Relaxed structures from a DFT study of these cases:
- O on N's site with added H near the interface of pseudomorphic Al0.25Ga0.75N on GaN(0001)
- O on N's site near the interface of pseudomorphic Al0.25Ga0.75N on GaN(0001)

They can include metastable forms and reference structures, such as a clean host or a free molecule. Learned potentials proposed many of the starting structures, and made any amorphous part.

A periodic cell (Al20Ga140HN159O, charge +2), relaxed in r2SCAN:
321
Lattice="12.7344 0 0 0 11.0283 0 0 0 25.7721" pbc="T T T"
N 0.002 1.84 0.718
N 3.185 1.838 0.672
N 6.369 1.84 0.715
N 9.552 1.837 0.67
N 1.591 4.594 0.717
N 4.778 4.594 0.717
N 7.959 4.594 0.715
N 11.145 4.594 0.716
N 0.002 7.352 0.672
N 3.185 7.354 0.717
N 6.368 7.352 0.669
N 9.552 7.354 0.715
N 1.595 10.108 0.717
N 4.775 10.108 0.716
N 7.962 10.108 0.714
N 11.142 10.108 0.716
Ga 1.599 0.922 1.346
Ga 4.772 0.922 1.345
Ga 7.965 0.922 1.344
Ga 11.138 0.922 1.345
Ga 3.185 3.67 1.346
Ga 9.552 3.67 1.344
Ga 1.588 6.436 1.345
Ga 4.782 6.436 1.345
Ga 7.954 6.436 1.343
Ga 11.148 6.436 1.344
Ga 0.001 9.184 1.345
Ga 6.369 9.184 1.344
Ga 0.001 3.676 1.357
Ga 6.369 3.676 1.356
Ga 3.185 9.19 1.357
Ga 9.552 9.19 1.355
N 1.593 0.919 3.299
N 4.773 0.919 3.298
N 7.96 0.919 3.297
N 11.141 0.919 3.298
N 0 3.674 3.306
N 3.183 3.672 3.299
N 6.367 3.675 3.304
N 9.55 3.672 3.297
N 1.59 6.432 3.298
N 4.777 6.433 3.297
N 7.957 6.433 3.296
N 11.144 6.433 3.297
N 0 9.187 3.298
N 3.184 9.189 3.305
N 6.367 9.187 3.297
N 9.551 9.189 3.304
Ga 0 1.836 3.934
Ga 3.184 1.837 3.937
Ga 6.367 1.836 3.932
Ga 9.55 1.837 3.935
Ga 1.593 4.594 3.933
Ga 4.775 4.594 3.933
Ga 7.959 4.594 3.931
Ga 11.142 4.594 3.932
Ga 3.184 7.35 3.933
Ga 9.55 7.35 3.93
Ga 0 7.35 3.935
Ga 6.367 7.351 3.935
Ga 1.591 10.108 3.933
Ga 4.777 10.108 3.932
Ga 7.958 10.108 3.931
Ga 11.143 10.108 3.932
N -0.001 1.835 5.892
N 3.182 1.835 5.894
N 6.365 1.836 5.889
N 9.549 1.835 5.892
N 1.591 4.592 5.891
N 4.774 4.593 5.89
N 7.957 4.593 5.888
N 11.142 4.592 5.89
N -0.001 7.349 5.89
N 3.183 7.349 5.89
N 6.366 7.35 5.891
N 9.549 7.349 5.887
N 1.591 10.107 5.891
N 4.775 10.107 5.89
N 7.957 10.107 5.888
N 11.142 10.107 5.89
Ga 1.59 0.916 6.52
Ga 4.775 0.916 6.519
Ga 7.956 0.916 6.517
Ga 11.141 0.916 6.518
Ga 3.183 3.674 6.519
Ga 6.365 3.674 6.519
Ga 9.548 3.675 6.516
Ga 12.733 3.674 6.519
Ga 1.591 6.431 6.518
Ga 4.774 6.43 6.519
Ga 7.957 6.43 6.517
Ga 11.14 6.431 6.516
Ga -0.001 9.187 6.516
Ga 3.183 9.187 6.518
Ga 6.366 9.188 6.518
Ga 9.548 9.187 6.516
N 1.59 0.915 8.485
N 4.773 0.915 8.481
N 7.954 0.915 8.478
N 11.14 0.915 8.482
N 3.182 3.672 8.482
N 6.364 3.672 8.483
N 9.547 3.674 8.476
N 12.732 3.672 8.486
N 1.59 6.429 8.479
N 4.773 6.428 8.48
N 7.956 6.429 8.477
N 11.139 6.43 8.476
N 3.183 9.186 8.482
N 6.364 9.187 8.479
N 9.546 9.185 8.478
N 12.733 9.185 8.477
Ga 3.184 1.835 9.1
Ga 6.364 1.833 9.104
Ga 9.544 1.837 9.094
Ga 12.731 1.833 9.103
Ga 1.593 4.593 9.102
Ga 4.772 4.593 9.106
Ga 7.957 4.593 9.102
Ga 11.136 4.594 9.099
Ga 3.183 7.346 9.103
Ga 6.365 7.348 9.101
Ga 9.547 7.346 9.102
Ga 12.731 7.347 9.099
Ga 1.589 10.102 9.1
Ga 4.775 10.106 9.104
Ga 7.955 10.106 9.102
Ga 11.14 10.101 9.096
N 3.184 1.835 11.072
N 6.362 1.831 11.073
N 9.54 1.837 11.058
N 12.73 1.829 11.082
N 1.594 4.593 11.073
N 4.768 4.591 11.075
N 7.957 4.593 11.067
N 11.133 4.595 11.065
N 3.182 7.344 11.069
N 6.364 7.348 11.063
N 9.546 7.343 11.067
N 12.731 7.346 11.063
N 1.588 10.101 11.07
N 4.776 10.107 11.073
N 7.953 10.106 11.068
N 11.14 10.098 11.063
Ga 1.599 0.907 11.672
Ga 4.775 0.913 11.692
Ga 7.954 0.914 11.69
Ga 11.119 0.905 11.658
Ga 3.181 3.672 11.694
Ga 6.365 3.674 11.682
Ga 9.544 3.674 11.69
Ga 12.727 3.685 11.665
Ga 1.588 6.434 11.69
Ga 4.776 6.431 11.694
Ga 7.954 6.429 11.694
Ga 11.138 6.432 11.693
Ga 3.184 9.181 11.681
Ga 6.366 9.182 11.693
Ga 9.543 9.181 11.679
Ga 12.73 9.18 11.687
N 11.08 0.914 13.646
N 6.363 3.673 13.641
N 12.725 3.67 13.635
N 3.183 9.183 13.641
N 9.544 9.182 13.638
N 1.622 0.929 13.673
N 4.738 0.932 13.682
N 7.982 0.933 13.664
N 3.175 3.628 13.689
N 9.547 3.639 13.663
N 1.558 6.448 13.664
N 4.804 6.445 13.665
N 7.925 6.446 13.663
N 11.171 6.446 13.664
N 12.732 9.15 13.663
N 6.365 9.15 13.664
Ga 12.689 1.807 14.101
Al 3.188 1.828 14.215
Al 9.535 1.842 14.242
Ga 6.369 1.84 14.259
Ga 1.582 4.604 14.255
Ga 4.779 4.595 14.264
Ga 7.955 4.596 14.27
Ga 11.131 4.596 14.27
Ga 3.186 7.344 14.269
Al 6.367 7.347 14.258
Ga 9.544 7.345 14.268
Al 12.729 7.346 14.257
Ga 1.591 10.089 14.256
Ga 4.777 10.095 14.264
Ga 7.955 10.104 14.268
Ga 11.134 10.087 14.252
H 0.964 2.488 15.771
O 3.177 1.824 16.132
N 9.561 1.854 16.148
N 6.362 1.88 16.227
N 0.178 1.964 16.188
N 1.553 4.568 16.236
N 4.803 4.565 16.231
N 7.923 4.578 16.233
N 11.159 4.593 16.238
N 0 7.349 16.158
N 3.189 7.379 16.232
N 6.367 7.35 16.157
N 9.548 7.393 16.23
N 1.637 10.07 16.227
N 4.74 10.094 16.231
N 7.992 10.098 16.232
N 11.127 10.097 16.224
Ga 7.96 0.92 16.843
Al 6.372 3.681 16.845
Ga 4.791 6.442 16.847
Ga 7.953 6.438 16.845
Ga 1.589 6.458 16.848
Ga 11.135 6.456 16.849
Al 3.2 9.167 16.845
Ga 6.379 9.172 16.844
Al 9.542 9.182 16.837
Ga 1.599 0.797 16.926
Ga 4.863 0.87 16.871
Ga 11.011 0.858 16.871
Ga 9.54 3.69 16.853
Ga 3.189 3.771 16.882
Al 12.694 3.788 16.916
Ga 0 9.162 16.851
N 6.369 3.678 18.728
N 3.188 9.188 18.729
N 9.559 9.201 18.722
N 1.642 0.935 18.811
N 4.741 0.943 18.785
N 8 0.945 18.79
N 11.131 0.953 18.774
N 3.183 3.63 18.792
N 9.552 3.645 18.799
N 12.729 3.691 18.762
N 4.811 6.449 18.796
N 1.562 6.451 18.797
N 7.929 6.457 18.796
N 11.177 6.459 18.799
N 0.009 9.155 18.797
N 6.37 9.157 18.794
Al 3.199 1.842 19.43
Ga 0.008 1.861 19.431
Ga 6.38 1.855 19.422
Al 9.55 1.853 19.416
Ga 1.589 4.604 19.439
Ga 4.796 4.597 19.425
Ga 7.953 4.601 19.419
Ga 11.131 4.61 19.44
Al 0.001 7.351 19.418
Ga 3.191 7.355 19.421
Al 6.372 7.354 19.413
Ga 9.55 7.366 19.417
Ga 1.608 10.081 19.442
Ga 4.774 10.097 19.422
Ga 7.97 10.109 19.415
Ga 11.144 10.098 19.422
N 3.189 1.84 21.298
N 9.559 1.839 21.29
N 0.004 7.354 21.297
N 6.369 7.354 21.293
N 0.006 1.877 21.363
N 6.371 1.876 21.362
N 1.565 4.578 21.372
N 4.809 4.576 21.365
N 7.928 4.578 21.364
N 11.176 4.581 21.376
N 3.187 7.392 21.366
N 9.554 7.395 21.363
N 1.629 10.091 21.374
N 4.745 10.094 21.363
N 7.996 10.094 21.36
N 11.115 10.096 21.36
Ga 1.605 0.924 21.991
Ga 4.775 0.923 21.988
Ga 7.971 0.923 21.982
Ga 11.139 0.925 21.988
Al 0.002 3.68 21.987
Ga 3.189 3.67 21.992
Al 6.371 3.678 21.983
Ga 9.55 3.67 21.987
Ga 1.588 6.443 21.989
Ga 4.787 6.44 21.984
Ga 7.955 6.44 21.982
Ga 11.15 6.444 21.988
Ga 0.001 9.182 21.989
Al 3.19 9.189 21.988
Ga 6.373 9.183 21.982
Al 9.552 9.193 21.98
N 1.629 0.94 23.932
N 4.743 0.94 23.931
N 7.997 0.941 23.927
N 11.111 0.941 23.93
N 3.186 3.636 23.933
N 9.552 3.636 23.931
N 0.002 3.676 23.869
N 6.369 3.676 23.866
N 1.559 6.454 23.933
N 4.812 6.454 23.929
N 7.927 6.454 23.928
N 11.18 6.456 23.932
N 0.002 9.151 23.931
N 3.187 9.191 23.869
N 6.37 9.151 23.927
N 9.554 9.193 23.864
Ga 0.003 1.844 24.546
Ga 6.371 1.844 24.543
Ga 1.59 4.594 24.545
Ga 4.783 4.594 24.544
Ga 7.956 4.594 24.542
Ga 11.148 4.594 24.543
Ga 3.187 7.357 24.545
Al 6.37 7.353 24.549
Ga 9.552 7.359 24.542
Ga 1.599 10.107 24.545
Ga 4.775 10.107 24.544
Ga 7.966 10.108 24.541
Ga 11.14 10.108 24.544
Al 3.187 1.839 24.553
Al 9.553 1.839 24.551
Al 0.002 7.353 24.553

A periodic cell (Al20Ga140HN159O, charge +2), relaxed in r2SCAN:
321
Lattice="12.7344 0 0 0 11.0283 0 0 0 25.7721" pbc="T T T"
N 0 1.841 0.726
N 3.183 1.838 0.68
N 6.367 1.84 0.72
N 9.551 1.838 0.679
N 1.589 4.593 0.726
N 4.776 4.594 0.723
N 7.958 4.594 0.722
N 11.145 4.593 0.725
N 0 7.351 0.679
N 3.183 7.354 0.722
N 6.367 7.353 0.674
N 9.551 7.354 0.722
N 1.594 10.11 0.723
N 4.774 10.108 0.72
N 7.96 10.108 0.719
N 11.14 10.109 0.722
Ga 1.596 0.922 1.347
Ga 4.771 0.921 1.343
Ga 7.963 0.921 1.341
Ga 11.138 0.922 1.346
Ga 3.183 3.671 1.347
Ga 9.551 3.671 1.345
Ga 1.587 6.435 1.346
Ga 4.782 6.437 1.342
Ga 7.952 6.437 1.341
Ga 11.146 6.435 1.345
Ga 0 9.185 1.34
Ga 6.367 9.184 1.343
Ga 0 3.676 1.36
Ga 6.367 3.675 1.353
Ga 3.185 9.191 1.354
Ga 9.549 9.191 1.353
N 1.591 0.92 3.306
N 4.775 0.919 3.298
N 7.959 0.919 3.297
N 11.143 0.921 3.306
N 0 3.676 3.318
N 3.182 3.676 3.306
N 6.367 3.675 3.305
N 9.552 3.676 3.305
N 1.591 6.432 3.306
N 4.779 6.435 3.298
N 7.955 6.435 3.297
N 11.143 6.432 3.305
N 0 9.188 3.296
N 3.185 9.191 3.305
N 6.367 9.188 3.3
N 9.549 9.191 3.304
Ga 0 1.838 3.937
Ga 3.188 1.836 3.928
Ga 6.367 1.837 3.93
Ga 9.546 1.836 3.927
Ga 1.592 4.595 3.937
Ga 4.778 4.598 3.926
Ga 7.956 4.598 3.925
Ga 11.142 4.595 3.936
Ga 0 7.355 3.927
Ga 3.188 7.353 3.926
Ga 6.367 7.354 3.935
Ga 9.546 7.353 3.925
Ga 1.592 10.106 3.926
Ga 4.778 10.11 3.931
Ga 7.957 10.11 3.93
Ga 11.142 10.106 3.925
N 0.001 1.839 5.914
N 3.191 1.834 5.886
N 6.367 1.839 5.891
N 9.544 1.834 5.884
N 1.591 4.594 5.913
N 4.78 4.598 5.886
N 7.954 4.598 5.884
N 11.145 4.594 5.912
N 0 7.358 5.884
N 3.191 7.354 5.886
N 6.367 7.353 5.893
N 9.544 7.354 5.884
N 1.594 10.103 5.886
N 4.778 10.11 5.891
N 7.957 10.11 5.89
N 11.141 10.103 5.885
Ga 1.607 0.908 6.5
Ga 4.781 0.916 6.52
Ga 7.953 0.916 6.519
Ga 11.127 0.908 6.499
Ga 0 3.676 6.528
Ga 3.201 3.669 6.5
Ga 6.367 3.675 6.518
Ga 9.534 3.669 6.498
Ga 4.778 6.433 6.519
Ga 7.957 6.434 6.518
Ga 1.595 6.451 6.499
Ga 11.139 6.45 6.498
Ga 0 9.194 6.517
Ga 3.189 9.191 6.518
Ga 6.367 9.19 6.521
Ga 9.546 9.19 6.516
N 1.616 0.899 8.461
N 4.779 0.918 8.483
N 7.955 0.918 8.481
N 11.119 0.899 8.459
N 3.212 3.664 8.462
N 6.367 3.672 8.483
N 9.523 3.665 8.458
N 4.777 6.43 8.482
N 7.958 6.431 8.48
N 1.598 6.463 8.46
N 11.136 6.464 8.458
N 0 9.195 8.481
N 3.191 9.192 8.483
N 6.367 9.19 8.483
N 9.543 9.191 8.48
N 0.001 3.675 8.583
Ga 0 1.739 9.025
Ga 1.677 4.644 9.025
Ga 11.058 4.644 9.026
Ga 3.193 1.833 9.108
Ga 6.368 1.836 9.114
Ga 9.541 1.833 9.105
Ga 4.79 4.597 9.114
Ga 7.946 4.598 9.112
Ga -0.001 7.36 9.105
Ga 3.198 7.362 9.112
Ga 6.368 7.354 9.11
Ga 9.537 7.362 9.112
Ga 1.6 10.095 9.113
Ga 4.782 10.111 9.115
Ga 7.954 10.111 9.113
Ga 11.134 10.095 9.111
N 0.002 1.792 11.025
Ga 0.002 3.674 10.966
N 1.632 4.616 11.025
N 11.107 4.616 11.022
N 3.181 1.839 11.074
N 6.366 1.835 11.079
N 9.554 1.84 11.065
N 4.771 4.595 11.079
N 7.964 4.595 11.074
N 0 7.349 11.065
N 3.182 7.349 11.074
N 9.553 7.348 11.073
N 6.367 7.352 11.069
N 1.589 10.112 11.079
N 4.778 10.113 11.08
N 7.957 10.111 11.074
N 11.144 10.111 11.073
Ga 1.601 0.916 11.71
Ga 4.778 0.918 11.71
Ga 7.96 0.917 11.708
Ga 11.13 0.916 11.708
Ga 3.191 3.669 11.71
Ga 6.37 3.676 11.698
Ga 9.545 3.669 11.711
Ga 1.588 6.445 11.708
Ga 4.779 6.436 11.708
Ga 7.957 6.435 11.71
Ga 11.145 6.442 11.711
Ga 3.187 9.189 11.697
Ga 6.37 9.187 11.709
Ga 9.548 9.189 11.698
Ga 12.732 9.189 11.708
H 12.698 3.695 12.884
N 6.367 3.675 13.649
N 3.184 9.19 13.649
N 9.549 9.192 13.648
N 1.622 0.94 13.69
N 4.736 0.942 13.691
N 7.992 0.94 13.673
N 11.115 0.937 13.671
N 3.179 3.637 13.69
N 9.554 3.644 13.672
N 1.561 6.447 13.672
N 11.171 6.448 13.672
N 4.805 6.45 13.673
N 7.928 6.451 13.672
N -0.001 9.151 13.673
N 6.366 9.157 13.673
N 12.728 3.679 13.891
Al 3.182 1.838 14.248
Ga 6.374 1.841 14.282
Al 9.55 1.841 14.28
Ga 12.725 1.78 14.338
Ga 1.636 4.63 14.338
Ga 4.788 4.6 14.282
Ga 7.954 4.599 14.291
Al 12.731 7.35 14.281
Ga 3.189 7.355 14.29
Al 6.369 7.354 14.274
Ga 9.544 7.359 14.292
Ga 1.593 10.094 14.283
Ga 4.777 10.103 14.282
Ga 7.959 10.111 14.289
Ga 11.137 10.101 14.291
Ga 11.081 4.631 14.355
O 3.179 1.84 16.142
N 9.553 1.844 16.173
N 6.358 1.878 16.241
N 4.804 4.567 16.242
N 7.925 4.577 16.246
N 0.001 7.348 16.174
N 3.183 7.387 16.246
N 6.365 7.351 16.169
N 9.55 7.39 16.246
N 1.63 10.096 16.242
N 4.736 10.097 16.241
N 7.987 10.094 16.245
N 11.113 10.093 16.246
N 0.008 1.868 16.275
N 1.57 4.572 16.275
N 11.164 4.584 16.285
Ga 1.523 0.869 16.902
Ga 4.852 0.875 16.884
Ga 7.975 0.92 16.86
Ga 11.118 0.915 16.877
Al 6.373 3.68 16.859
Ga 9.54 3.67 16.88
Al 12.726 3.68 16.878
Ga 3.192 3.759 16.902
Ga 4.786 6.447 16.861
Ga 7.954 6.437 16.86
Ga 11.142 6.448 16.88
Ga 1.583 6.455 16.878
Al 3.185 9.184 16.859
Ga 6.376 9.175 16.858
Al 9.548 9.19 16.855
Ga 12.724 9.175 16.862
N 6.366 3.677 18.741
N 3.183 9.188 18.741
N 9.55 9.192 18.741
N 1.634 0.94 18.81
N 4.735 0.942 18.798
N 7.989 0.94 18.808
N 11.109 0.938 18.819
N 3.185 3.628 18.81
N 9.547 3.637 18.823
N -0.001 3.676 18.755
N 4.807 6.449 18.808
N 1.559 6.452 18.82
N 7.925 6.453 18.81
N 11.175 6.457 18.823
N 0.002 9.154 18.81
N 6.364 9.154 18.806
Al 3.186 1.836 19.435
Al 9.548 1.839 19.431
Ga 12.726 1.85 19.439
Ga 6.374 1.852 19.431
Ga 1.577 4.594 19.439
Ga 4.793 4.595 19.436
Ga 7.953 4.596 19.431
Ga 11.143 4.596 19.434
Ga 3.186 7.357 19.432
Al 6.368 7.352 19.422
Ga 9.547 7.363 19.43
Al 12.733 7.354 19.432
Ga 1.6 10.094 19.436
Ga 4.768 10.097 19.43
Ga 7.965 10.106 19.425
Ga 11.134 10.103 19.431
N 3.184 1.838 21.307
N 9.55 1.837 21.311
N 0.001 7.353 21.312
N 6.366 7.352 21.304
N 0.002 1.875 21.38
N 6.365 1.875 21.375
N 1.561 4.575 21.38
N 4.806 4.575 21.378
N 7.924 4.577 21.379
N 11.175 4.577 21.381
N 3.184 7.391 21.378
N 9.549 7.391 21.378
N 1.625 10.092 21.378
N 4.741 10.093 21.373
N 7.991 10.091 21.374
N 11.11 10.089 21.378
Ga 1.599 0.923 21.995
Ga 4.769 0.922 21.993
Ga 7.966 0.922 21.99
Ga 11.134 0.921 21.992
Ga 3.184 3.668 21.995
Al 6.367 3.676 21.99
Ga 9.549 3.669 21.991
Al 12.733 3.677 21.993
Ga 1.585 6.439 21.993
Ga 4.783 6.439 21.99
Ga 7.951 6.438 21.989
Ga 11.148 6.438 21.991
Al 3.184 9.19 21.99
Ga 6.368 9.182 21.986
Al 9.549 9.19 21.989
Ga 12.732 9.182 21.993
N 1.627 0.94 23.941
N 4.739 0.939 23.939
N 7.993 0.94 23.938
N 11.108 0.94 23.941
N 3.183 3.635 23.941
N 9.55 3.636 23.941
N 0 3.676 23.879
N 6.366 3.676 23.876
N 1.557 6.452 23.941
N 4.81 6.453 23.939
N 7.924 6.453 23.939
N 11.177 6.453 23.941
N 0 9.15 23.942
N 3.183 9.19 23.876
N 6.366 9.15 23.935
N 9.55 9.191 23.876
Ga -0.001 1.843 24.547
Ga 6.367 1.843 24.544
Ga 1.587 4.593 24.548
Ga 4.779 4.593 24.546
Ga 7.955 4.593 24.544
Ga 11.146 4.593 24.546
Ga 3.184 7.356 24.545
Ga 9.55 7.357 24.544
Ga 1.596 10.107 24.546
Ga 4.772 10.106 24.544
Ga 7.962 10.107 24.543
Ga 11.137 10.107 24.545
Al 3.184 1.838 24.556
Al 9.55 1.838 24.554
Al 0 7.352 24.555
Al 6.367 7.353 24.551

A periodic cell (Al20Ga140HN159O, charge +1, net moment 1 μB), relaxed in r2SCAN:
321
Lattice="12.7344 0 0 0 11.0283 0 0 0 25.7721" pbc="T T T"
N 0.004 1.84 0.715
N 3.187 1.837 0.672
N 6.371 1.839 0.719
N 9.556 1.838 0.671
N 1.592 4.593 0.716
N 4.779 4.594 0.721
N 7.961 4.594 0.718
N 11.148 4.593 0.713
N 0.003 7.352 0.67
N 3.186 7.352 0.719
N 6.37 7.35 0.673
N 9.554 7.354 0.715
N 1.596 10.108 0.717
N 4.777 10.107 0.72
N 7.964 10.107 0.719
N 11.144 10.109 0.715
Ga 1.599 0.922 1.344
Ga 4.773 0.922 1.344
Ga 7.968 0.922 1.344
Ga 11.141 0.922 1.343
Ga 3.185 3.669 1.344
Ga 9.554 3.67 1.343
Ga 1.588 6.435 1.344
Ga 4.783 6.436 1.347
Ga 7.957 6.436 1.344
Ga 11.15 6.435 1.341
Ga 0.002 9.184 1.342
Ga 6.37 9.183 1.345
Ga 0.002 3.676 1.355
Ga 6.37 3.676 1.357
Ga 3.185 9.19 1.356
Ga 9.554 9.19 1.355
N 1.591 0.922 3.297
N 4.771 0.922 3.297
N 7.959 0.922 3.297
N 11.139 0.922 3.296
N 3.181 3.675 3.297
N 6.365 3.677 3.305
N 9.549 3.675 3.296
N 12.732 3.677 3.303
N 1.587 6.435 3.296
N 4.775 6.436 3.299
N 7.955 6.436 3.296
N 11.142 6.435 3.294
N 3.181 9.192 3.304
N 6.365 9.189 3.298
N 9.549 9.191 3.304
N 12.732 9.19 3.296
Ga 3.181 1.839 3.937
Ga 6.364 1.838 3.933
Ga 9.548 1.84 3.936
Ga 12.731 1.839 3.933
Ga 1.59 4.597 3.933
Ga 4.772 4.597 3.933
Ga 7.957 4.597 3.932
Ga 11.139 4.598 3.931
Ga 3.181 7.353 3.932
Ga 6.365 7.354 3.937
Ga 9.548 7.353 3.932
Ga 12.731 7.354 3.934
Ga 1.588 10.111 3.933
Ga 4.774 10.111 3.933
Ga 7.956 10.111 3.933
Ga 11.141 10.111 3.932
N 3.176 1.841 5.891
N 6.359 1.84 5.888
N 9.542 1.841 5.889
N 12.726 1.841 5.888
N 1.585 4.599 5.888
N 4.768 4.598 5.888
N 7.952 4.598 5.887
N 11.134 4.599 5.886
N 3.177 7.356 5.887
N 6.361 7.356 5.89
N 9.543 7.355 5.886
N 12.727 7.356 5.887
N 1.585 10.113 5.888
N 4.769 10.113 5.888
N 7.951 10.113 5.888
N 11.135 10.113 5.887
Ga 1.583 0.923 6.521
Ga 4.767 0.922 6.522
Ga 7.949 0.922 6.521
Ga 11.133 0.922 6.52
Ga 3.176 3.68 6.52
Ga 6.36 3.679 6.52
Ga 9.542 3.68 6.519
Ga 12.725 3.68 6.518
Ga 1.584 6.438 6.517
Ga 4.768 6.437 6.519
Ga 7.952 6.436 6.52
Ga 11.134 6.437 6.519
Ga 3.177 9.194 6.52
Ga 6.36 9.194 6.521
Ga 9.543 9.193 6.519
Ga 12.726 9.194 6.518
N 1.577 0.925 8.479
N 4.761 0.924 8.48
N 7.942 0.924 8.477
N 11.126 0.924 8.476
N 3.171 3.682 8.478
N 6.356 3.679 8.479
N 9.537 3.682 8.475
N 12.719 3.683 8.476
N 1.58 6.442 8.473
N 4.764 6.439 8.475
N 7.948 6.437 8.476
N 11.13 6.44 8.474
N 3.174 9.196 8.48
N 6.355 9.196 8.479
N 9.538 9.195 8.477
N 12.722 9.197 8.474
Ga 3.17 1.844 9.106
Ga 6.352 1.841 9.111
Ga 9.533 1.844 9.104
Ga 12.717 1.844 9.102
Ga 1.578 4.605 9.098
Ga 4.765 4.602 9.103
Ga 7.946 4.6 9.109
Ga 11.125 4.604 9.104
Ga 3.173 7.356 9.105
Ga 6.357 7.357 9.105
Ga 9.538 7.356 9.108
Ga 12.721 7.359 9.103
Ga 1.579 10.113 9.104
Ga 4.766 10.116 9.111
Ga 7.947 10.115 9.108
Ga 11.131 10.114 9.105
N 3.161 1.848 11.07
N 6.341 1.838 11.075
N 9.522 1.846 11.06
N 12.707 1.847 11.064
N 1.572 4.613 11.055
N 4.763 4.605 11.061
N 7.941 4.6 11.069
N 11.117 4.608 11.062
N 3.171 7.355 11.066
N 6.356 7.357 11.061
N 9.535 7.356 11.067
N 12.718 7.363 11.06
N 1.576 10.114 11.066
N 4.766 10.118 11.074
N 7.944 10.118 11.068
N 11.129 10.115 11.064
Ga 1.562 0.924 11.678
Ga 4.749 0.925 11.705
Ga 7.936 0.924 11.703
Ga 11.109 0.924 11.685
Ga 3.164 3.7 11.672
Ga 6.35 3.679 11.692
Ga 9.531 3.682 11.698
Ga 12.712 3.695 11.671
Ga 1.573 6.448 11.694
Ga 4.766 6.441 11.695
Ga 7.944 6.437 11.699
Ga 11.128 6.445 11.698
Ga 3.172 9.194 11.685
Ga 6.359 9.191 11.697
Ga 9.536 9.195 11.689
Ga 12.718 9.197 11.697
N 11.066 0.942 13.647
N 3.156 3.683 13.632
N 6.343 3.669 13.649
N 12.707 3.702 13.622
N 3.175 9.193 13.639
N 9.538 9.197 13.641
N 1.572 0.946 13.653
N 4.686 0.946 13.693
N 7.948 0.94 13.671
N 9.529 3.647 13.663
N 7.918 6.448 13.663
N 1.542 6.471 13.659
N 4.798 6.455 13.661
N 11.161 6.468 13.663
N 6.362 9.153 13.66
N 12.724 9.173 13.666
Al 3.114 1.889 14.172
Ga 12.679 1.862 14.206
Ga 6.324 1.833 14.287
Al 9.51 1.846 14.256
Ga 1.561 4.62 14.261
Ga 4.759 4.602 14.264
Ga 7.937 4.594 14.279
Ga 11.113 4.615 14.268
Ga 3.174 7.35 14.266
Al 6.362 7.349 14.26
Ga 9.535 7.359 14.276
Al 12.719 7.372 14.265
Ga 1.587 10.118 14.259
Ga 4.772 10.1 14.266
Ga 7.948 10.111 14.278
Ga 11.127 10.119 14.27
O 2.909 2.088 15.964
N 9.492 1.848 16.155
N 12.517 1.993 16.162
N 1.513 4.623 16.227
N 4.786 4.555 16.231
N 7.897 4.556 16.24
N 11.128 4.617 16.23
N 3.194 7.338 16.229
N 6.379 7.313 16.158
N 9.536 7.394 16.236
N 12.724 7.387 16.164
N 1.678 10.045 16.221
N 4.807 9.991 16.223
N 8 10.088 16.241
N 11.114 10.104 16.235
N 6.308 1.84 16.259
H 0.576 1.481 16.519
Ga 11.037 0.916 16.847
Ga 9.526 3.676 16.845
Al 12.681 3.763 16.839
Ga 4.797 6.415 16.845
Ga 7.959 6.411 16.846
Ga 1.562 6.469 16.846
Ga 11.134 6.467 16.844
Al 3.241 9.101 16.837
Al 9.557 9.188 16.841
Ga 7.947 0.912 16.854
Al 6.341 3.653 16.853
Ga 3.132 3.79 16.853
Ga 6.425 9.12 16.852
Ga 0.006 9.214 16.852
Ga 4.883 0.755 16.967
Ga 2.317 0.611 17.053
N 0.005 3.679 18.719
N 6.375 3.665 18.742
N 3.205 9.176 18.733
N 9.565 9.188 18.732
N 1.678 0.934 18.826
N 8.012 0.931 18.807
N 11.121 0.936 18.792
N 3.19 3.62 18.784
N 9.557 3.634 18.8
N 1.566 6.449 18.802
N 4.82 6.438 18.801
N 7.939 6.442 18.802
N 11.184 6.455 18.8
N 6.389 9.133 18.809
N 0.017 9.157 18.804
N 4.809 0.917 18.898
Ga 0.013 1.846 19.383
Al 9.566 1.838 19.416
Ga 1.586 4.589 19.416
Ga 4.796 4.584 19.42
Ga 7.963 4.589 19.418
Ga 11.148 4.595 19.413
Ga 3.195 7.339 19.422
Al 6.383 7.335 19.419
Al 0.006 7.351 19.412
Ga 9.559 7.357 19.415
Ga 1.612 10.073 19.449
Ga 7.982 10.098 19.422
Ga 11.147 10.104 19.416
Al 3.235 1.845 19.462
Ga 6.421 1.852 19.46
Ga 4.796 10.063 19.457
N 3.206 1.84 21.326
N 9.566 1.835 21.299
N 0.02 1.87 21.343
N 6.378 7.344 21.302
N 0.01 7.351 21.297
N 6.392 1.876 21.4
N 1.571 4.571 21.364
N 4.817 4.57 21.37
N 7.936 4.572 21.37
N 11.186 4.572 21.363
N 3.194 7.383 21.372
N 9.561 7.388 21.368
N 1.64 10.084 21.383
N 4.756 10.075 21.395
N 8.004 10.086 21.373
N 11.122 10.088 21.367
Ga 1.611 0.922 21.984
Ga 4.792 0.915 21.996
Ga 7.989 0.916 21.994
Ga 11.153 0.921 21.974
Al 0.01 3.67 21.971
Ga 3.194 3.673 21.996
Al 6.38 3.678 21.993
Ga 9.561 3.665 21.98
Ga 1.592 6.433 21.981
Ga 4.793 6.432 21.985
Ga 7.965 6.432 21.983
Ga 11.158 6.434 21.978
Ga 0.006 9.177 21.986
Al 3.196 9.178 21.997
Ga 6.386 9.171 21.993
Al 9.563 9.186 21.981
N 1.634 0.937 23.931
N 4.751 0.935 23.941
N 8.006 0.935 23.941
N 11.119 0.938 23.926
N 3.19 3.636 23.939
N 9.558 3.634 23.93
N 0.008 3.671 23.86
N 6.374 3.677 23.878
N 1.563 6.45 23.93
N 4.817 6.45 23.934
N 7.932 6.451 23.933
N 11.185 6.45 23.929
N 0.007 9.148 23.933
N 6.378 9.146 23.94
N 3.19 9.185 23.879
N 9.56 9.188 23.869
Ga 0.008 1.841 24.54
Ga 6.378 1.841 24.545
Al 9.562 1.837 24.549
Ga 1.591 4.59 24.541
Ga 4.787 4.592 24.548
Ga 7.964 4.592 24.543
Ga 11.154 4.59 24.536
Al 0.006 7.349 24.548
Ga 3.189 7.351 24.545
Ga 9.559 7.355 24.539
Ga 1.602 10.105 24.543
Ga 4.78 10.102 24.546
Ga 7.973 10.103 24.545
Ga 11.146 10.107 24.539
Al 3.192 1.836 24.551
Al 6.375 7.348 24.552
